Calculated properties

gaseous AlBr3(py)⁺, doublet, cation of: tribromo(pyridine)aluminium
functional: ωB97X-D3(BJ)
net Hirshfeld charge on the Al atom: 0.42 e
lowest net atomic charge on Br from Hirshfeld population analysis: -0.10 e
highest q$_{Hirshfeld}$ among the Br atoms: 0.09 e
Hirshfeld charge on the pyridine ligand: 0.49 e
net Hirshfeld spin population at the Al site: 0.01
least positive Hirshfeld spin population of any bromine atom: 0.00

a-InGaZnO$_4$ with an OH site density of 6.9 sites/nm², reaction Ru(tmm)(CO)3 → Ru(tmm)(CO)2* + CO (Ru(tmm)(CO)3 = tricarbonyl(trimethylenemethane)ruthenium) at a full inhibitor layer of butanethiol (bound by BuSH + OH* → C4H9S* + H2O; 5.2 per nm²), 1.16 nm² cell, gas at 10 Pa
functional: transition-state theory on r²SCAN+rVV10
remark: not checked against measurements; from a constrained structure, not a true saddle; one patch of a glass that a learned potential made; the slab has a lower form; with estimated vibrations
log10 of the prefactor of the reaction from the adsorbed state in s⁻¹ at 250 °C: 13.1
lg(k/s⁻¹) for the reaction starting from the adsorbed state, 250 °C: -43.7

cluster of 4 Co atoms on Cu(100), unreacted with the surface
functional: r²SCAN+rVV10
remark: this method missed its lab check
energy of the heaped or upright form less the flat-lying form: 0.99 eV

amorphous 1:2:1 indium-gallium-zinc oxide, O atom (bonded to 2 In and 1 Ga; 3.74 Å from the defect) at an O vacancy (charge 0; the missing O was bonded to 1 In and 2 Ga; nearest metals Ga at 1.4 Å, In at 1.7 Å, Ga at 2.9 Å, Zn at 3.3 Å and Ga at 3.4 Å)
functional: LAK on r²SCAN geometries
remark: such values missed their lab check; a learned potential made the glass
nuclear quadrupole coupling constant C_Q of ¹⁷O: 6.72 MHz

diamond cubic Si, Be interstitial ($\mathrm{Be_{i}}$), net spin 1 μB at charge +1 and 0 μB at charge 0, in a metastable form at charge 0
functional: HISS
remark: such values missed their lab check
lattice relaxation energy in charge state +1, starting from the relaxed structure of charge state 0: 0.05 eV
S (q = +1, from the q = 0 geometry): 2.0
effective vibrational energy ħΩ of the charge +1 state along the +1/0 configuration coordinate: 27 meV
lattice relaxation energy in charge state 0, starting from the relaxed structure of charge state +1: 0.05 eV
S (q = 0, from the q = +1 geometry): 1.8
effective vibrational energy ħΩ of the charge 0 state along the +1/0 configuration coordinate: 25 meV

oxygen vacancy in amorphous Ga$_2$O$_3$, mean over samples, Fermi level at the conduction band minimum, against ½O2
functional: DFT-r2SCAN
remark: a learned potential made the glass; not checked against measurements
E$_{form}$,min + E$_{mig}$ (long-range), charge +2: 4.89 eV

the gas-phase reaction SnCl(OiPr)3 → SnCl(OiPr)2 + OiPr
functional: ωB97M(2)//PBE0-D3(BJ)
remark: not checked against measurements
bond dissociation enthalpy at 298 K: 328.9 kJ/mol

a free-standing (01-12) film of 5 cation layers cut from α (corundum, R-3c) Al2O3, indexed on a 4.8 × 4.8 × 13.0 Å cell, bare
functional: r²SCAN+rVV10
remark: not checked against measurements
surface excess stress parallel to the cell edge of length 4.75 Å (positive values indicate tension): -1.14 N/m
surface stress ⊥ 4.75 Å cell edge (+ tensile, − compressive): 0.87 N/m
absolute value of the shear surface stress τ$_{xy}$ with x parallel to the 4.75 Å lattice vector: 0.55 N/m